{"compound": "AlP (F-43m) with Te on 6.25% of the P sites (1.5×10²¹ cm⁻³)", "system": "periodic array of neutral dopants, at the undoped r2SCAN lattice, no spin-orbit coupling", "method": "TASK on r²SCAN geometries", "remark": "not checked against measurements", "calculated bandgap of the undoped material [eV]": 2.491}
{"compound": "fcc Cu with Mg at its Σ7 (111) twist grain boundary", "system": "substituting for Cu, 0.86 solute atoms per nm²", "method": "r2SCAN", "remark": "the solute changed the boundary's structure", "d_min(Mg-Cu) [Å]": 2.40, "QTAIM (Bader) atomic charge of the Mg solute [e]": 1.59, "segregation-induced normal expansion of the grain boundary, relative to the undecorated boundary [Å]": 0.03}
{"compound": "zinc blende GaN co-doped with 12.5% Be and 12.5% Si on the cation sites", "system": "stress-free, one quasi-random Ga36Be6Si6N48 cell", "method": "r²SCAN+rVV10", "remark": "not checked against measurements", "total energy difference with respect to the wurtzite phase [meV per formula unit]": -18.1}
{"compound": "Cl dopant at the O site of amorphous Ga-Zn-O with cation ratio Ga:Zn = 1:5", "method": "HSE06", "remark": "a learned potential made the glass; not checked against measurements", "RMS deviation of the O vacancy filling reaction energy from its site average (source ½Cl2, q = +2 unfilled and +1 filled, electron chemical potential at the CBM) [eV]": 0.72}
{"compound": "nickel silicide NiSi2", "space_group": "Fm-3m", "system": "F at a vacancy trap on the Ni sublattice", "method": "r2SCAN", "remark": "not checked against measurements", "base-10 logarithm of the number of vacancies per host atom needed to bind half of the fluorine atoms at 100 °C": -13.8, "base-10 logarithm of the number of vacancies per host atom needed to bind half of the fluorine atoms at 400 °C": -8.3, "base-10 logarithm of the number of vacancies per host atom needed to bind half of the fluorine atoms at 800 °C": -5.7}
{"compound": "amorphous In-Ga mixed oxide with a molar In-to-Ga ratio of 1:5", "system": "Ga atom (bonded to 4 O at 1.83 to 1.94 Å), defect-free, quenched sample 5", "method": "LAK on r²SCAN geometries", "remark": "such values missed their lab check; a learned potential made the glass", "NQCC C_Q for Ga-71 [MHz]": 19.8}
{"compound": "hexagonal La2O3", "space_group": "P-3m1", "system": "silicon–silicon complex (Si_La–Si_La), charge 0, C1 but nearly Cs symmetry, local vibrational mode: the 2nd highest of 6, mainly a stretch of O-Si", "method": "PBEsol at r²SCAN's lattice", "remark": "its lab check passed, but had no case like this", "mode frequency (harmonic) [cm^-1]": 802}
{"compound": "monoclinic (P21/c) Hf0.5Zr0.5O2 with Ho on 18.8% of the cation sites and compensating vacancies on 4.69% of the O sites", "system": "stress-free, one quasi-random Hf13Zr13Ho6O61 cell", "method": "r²SCAN+rVV10", "εr^S (static, mean)": 17.6, "lowest eigenvalue of the clamped static dielectric tensor": 15.6, "intermediate principal component of the static permittivity tensor (clamped)": 18.1, "highest principal static k value at fixed strain": 19.1}